| Compound | Case | Theory | Activation entropy at 298 K and 1 bar (from separated reactants, singlet path) [J/(mol K)] | Zero-point contribution to the activation enthalpy (from separated reactants, singlet path) [kJ/mol] |
|---|---|---|---|---|
| vapor-phase oxidative addition reaction between Rh(acac)(CO) and NH3 yielding RhH(acac)(NH2)(CO) | acac: acetylacetonate | ωB97X-D3(BJ) | -154.0 | -1.5 |